Crystal, Case, Method, Remark, Result
aqueous [Ga(C6H5O7)(H2O)3], "octahedral, singlet, ligand bound by 1 alcohol O and 2 carboxyl O, protonated at carboxyl O; ligand, in any protonation state: citrate", ωB97M-V/SMD//B3LYP-D4 with no outer waters, -, Wiberg bond order from Ga to the ligand's alcohol O 0.50; lowest gallium–carboxyl oxygen Wiberg bond order 0.43; highest Ga–O(carboxyl) Wiberg bond order 0.46; WBI_min(Ga–OH2) 0.35; maximum Ga–OH₂ Wiberg bond index 0.37
monoclinic hafnium oxide, "ruthenium at an interstitial site (Ru_i), net spin 1 μB at charge -1 and 0 μB at charge -2", DD-r²SCAN, "one charge is never the lowest (negative U); such barriers missed their lab check, and real ones can be far lower", "electron capture barrier Eb (classical, CCD, initial charge state q = -1) 0.02 eV; ΔEb for e⁻ capture (Marcus), initial charge state -1 0.02 eV"
"SiC (4H polytype, (0001) surface, one H bound to each top Si)", "aniline adsorbed, 0.98 nm² cell, gas at 10 Pa", transition-state theory on ωB97M-V//r²SCAN+rVV10, not checked against measurements; on the hexagonally stacked one of this polytype's two terraces, "log10 of the equilibrium fractional coverage by the intact molecule at 250 °C, ignoring reactions -7.6"
uncovered (110) face of tungsten, "surface W atom (bonded to 10 W, and to Cl of the adsorbate; level with the adsorbate-free surface's top heavy atom; one of 3 alike) beside intact adsorbed SiHCl3, coverage 0.88 per nm²", PBEsol ΔSCF on r²SCAN+rVV10 geometries, "its lab check passed, but had no case like this; at best metastable, as a reacted form is lower", "EB(W 4f7/2) (EF = 0, calibrated to one experimental line) 31.23 eV; W 4f7/2 chemical shift referenced to the substrate's own W 4f7/2 line -0.16 eV"
CF3 adsorbed on Rh(111), -, r²SCAN+rVV10//rev-vdW-DF2, the same calculation in rev-vdW-DF2 missed its lab check; the slab's lower magnetic state isn't used, "ΔE_form with HF, CH4 and H2 gases as the energy reference 2.00 eV"
AlF2* → AlF* + F* on the Al-terminated Al3Ta(110) surface, -, rev-vdW-DF2, -, "d(Al–F) at the transition state for the bond being cleaved 2.39 angstrom; absolute value of the transition-state imaginary frequency, frozen slab 114 cm^-1; net charge on the adsorbate at the saddle point (Bader partitioning) -0.75 e; zero-point energy correction to the forward activation energy -0.03 eV"
α-cristobalite SiO2(101) with 4.9 NH2 per nm², "band of the rock of NH2 bonded to Si (mixed with the Si-N stretch of NH2 bonded to Si; motion of the slab's own bonds; 8 modes per cell) at the reacting site before the step N-H* + HfCl4 → N-HfCl3* + HCl, 1.6 nm² cell", DFT (PBEsol), "not checked against measurements; one of several forms of this termination; rough, from few k-points", sum of the two in-plane components of the infrared intensity per cell 490 km/mol
bond scission of adsorbed SiHF that gives SiF* and H* on molybdenum (321), -, RPBE//rev-vdW-DF2, not checked against measurements, "reaction energy E_rxn, non-interacting separate adsorbates -0.51 eV"
Al(CH3)2Cl adsorbed on Al/Co-terminated CoAl(110), -, rev-vdW-DF2, "some starts fell apart, so it may be short-lived", shortest adsorbate-to-substrate Al–Co bond distance 2.53 angstrom; shortest aluminum-aluminum bond from adsorbate to surface 3.02 angstrom; shortest adsorbate-to-substrate Cl–Co bond distance 2.30 angstrom; r(Al–C) within the adsorbate 1.99 angstrom; r(Al–Cl) within the adsorbate 2.41 angstrom
gaseous pyrazine, -, ωB97M-V//ωB97X-D3(BJ), more diffuse functions might bind the anion more; the ion is at best metastable, nitrogen 2p content of the orbital containing the added electron in the relaxed negative ion 60 %; carbon 2p content of the orbital containing the added electron in the relaxed negative ion 36 %; √⟨r²⟩ of the excess-electron orbital at the anion's equilibrium structure 1.9 angstrom
cleavage of CH3C* into CH3* and adsorbed carbon on θ-CuAl2(001) terminated by Al, -, RPBE//rev-vdW-DF2, -, reaction barrier measured from the adsorbed reactant 2.11 eV
gas-phase ion-pair formation e⁻ + GaF3(NCMe) → GaF2(NCMe)⁺ + F⁻ + e⁻, NCMe: acetonitrile, PBE0-D3(BJ)//ωB97X-D3(BJ), not checked against measurements, thermochemical threshold at 0 K 8.98 eV
gaseous Co(C2H4)2, name: bis(ethylene)cobalt, ωB97M-V//ωB97X-D3(BJ), not checked against measurements; spin-contaminated, adiabatic electron affinity (AEA) 0.26 eV; vertical detachment energy of the anion 0.76 eV
"ZrCl4/Ti(0001), clean surface", "coverage 0.84 per nm², intact", r²SCAN+rVV10, "this method missed its lab check; partly dissociated, with a bond stretched by over 18%; may include a change of the slab's magnetic state; the slab's magnetism is unchecked; the slab's magnetism is probably much exaggerated; at best metastable, as a reacted form is lower in r2SCAN+rVV10", "E_slab+ads − E_slab − E_ads,free -4.84 eV"
dimer-reconstructed Si(100)-(2×1) surface with each dimer atom capped by one H, "etch step (*Si)SiCl3 + Cl(g) → *Si• + SiCl4(g) (Cl• breaking the last Si-Si back bond; once the site has reacted with 2 HCl), 1.18 nm² cell", r²SCAN+rVV10, this method missed its lab check on barriers; a barrierless path may exist; its electronic state is in doubt; semilocal DFT tends to lower or remove radicals' barriers; the saddle covers only a later part of the step; the saddle covers only part of the step, reverse activation energy from the adsorbed products 1.61 eV
gas-phase dissociative ionization e⁻ + BH2(OSiMe3) → BH(OSiMe3)⁺ + H + 2 e⁻, -, CCSD(T)//ωB97X-D3(BJ), not checked against measurements, thermochemical threshold at 0 K 9.97 eV
Pca2_1 ZrO2 (111) slab in vacuum (5 cation layers), "polar axis c, with 1 H2O taken up on each face per 46 Å² cell", r²SCAN+rVV10, not checked against measurements, bulk energy of the parent phase with respect to monoclinic P21/c bulk 34.8 meV per cation
single Mo adatom on the Cu(110) surface, -, transition-state theory on PBEsol with r²SCAN+rVV10's prefactor, "the same calculation in r2SCAN+rVV10 missed its lab check on barriers; the adatom is metastable, as it's lower once it enters or rearranges the surface; functionals disagree on its spin; the prefactor is assumed, and may be tenfold off", Γex per path for adatom exchange with a surface atom at 25 °C 2.9e+09 s⁻¹; Γex per path for adatom exchange with a surface atom at 100 °C 1e+10 s⁻¹; Γex per path for adatom exchange with a surface atom at 250 °C 4.3e+10 s⁻¹
vacant O site near the interface of SiO2 on Si3N4, "1.5 Å into the amorphous SiO2 from interface 1, at a site bonded to 2 Si", r2SCAN meta-GGA, one site in one model; shallow levels aren't counted; includes a wider rearrangement of the stack, Fermi-level-independent charge state in the band gap of amorphous Si3N4 0.00 e
clean RuAl(110) surface, "N atom (in C2H6N; bonded to 2 C, and to Al and Ru of the surface) of reacted Sn(NMe2)4 (split into C6H18N3Sn (on Al and Ru) and C2H6N (on Al and Ru)), coverage 1.00 per nm²", r²SCAN+rVV10, other products may be lower, minimum N–C bond length 1.46 angstrom; distance from N to its farthest bonded C neighbor 1.47 angstrom; N–Al(surf) bond length 1.96 angstrom; N–Ru(surf) bond length 2.21 angstrom; vertical distance above the highest heavy atom of the adsorbate-free surface 1.7 angstrom
clean Si(001)-(2×1), "reaction SnH4(g) → SnH3* + H* (dissociative adsorption; SnH3 goes to the Ge atom and H to the Si atom) at the two atoms of one dimer (bare Si and bare Ge), 2.36 nm² cell", r²SCAN+rVV10, this method missed its lab check on barriers; a barrierless path may exist, barrier height referenced to the adsorbed state 0.05 eV; energy of the transition state above the separated reactants -0.69 eV; ΔE‡_rev 1.63 eV
low-density amorphous structure of InGaZnO4 at 5.24 grams per cubic centimetre, "In atom (bonded to 5 O; 3.69 Å from the defect) at an O vacancy (charge +2; the missing O was bonded to 1 In and 2 Ga; nearest metals Ga at 1.9 Å, Ga at 2.2 Å, In at 2.7 Å, Ga at 3.2 Å and Zn at 3.5 Å)", r2SCAN meta-GGA, "not checked against measurements; a learned potential made the glass; without the cell's charged background, about 0.2 eV higher per unit of positive charge; with the core hole its sign may differ", "In 1s BE shift (initial state only) vs. mean In BE of the defect-free film 0.03 eV; In 1s binding energy shift in the initial-state approximation, relative to the same atom without the defect 0.04 eV"
clean ruthenium (0001) versus OH-terminated amorphous SiO2 (4.1 OH/nm²), "initial uptake of (1-ethyl-1,4-cyclohexadiene)(ethylbenzene)ruthenium after the inhibitor 3-hexyne (100 Pa; a layer with a one-molecule gap in each cell wherever it stays), precursor at 10 Pa", transition-state theory on rev-vdW-DF2//r²SCAN+rVV10 (no better than guessing on published processes), "this method missed its lab check on sticking probabilities; first steps on ideal surfaces, not a film's selectivity; one patch of a glass that a learned potential made; the limits are for a further step that takes 1 s or no time; the reference surface relaxed to a lower form; the slab has a lower form; this approach missed its lab check on selectivity; uptake on Ru(0001) is rough; uptake on SiO2 is rough", lower bound on the orders of magnitude by which uptake is faster on Ru(0001) than on SiO2 at 150 °C -53.9; lower bound on the orders of magnitude by which uptake is faster on Ru(0001) than on SiO2 at 250 °C -43.3; lower bound on the orders of magnitude by which uptake is faster on Ru(0001) than on SiO2 at 350 °C -36.1; upper estimate of log10 of the uptake rate on Ru(0001) relative to SiO2 at 150 °C -47.8; upper estimate of log10 of the uptake rate on Ru(0001) relative to SiO2 at 250 °C -35.5; upper estimate of log10 of the uptake rate on Ru(0001) relative to SiO2 at 350 °C -28.9
gaseous BMe2I, name: iododimethylborane, r²SCAN-D4//ωB97X-D3(BJ), not checked against measurements; the ion is at best metastable, adiabatic electron affinity (AEA) 0.20 eV; vertical detachment energy of the anion 1.04 eV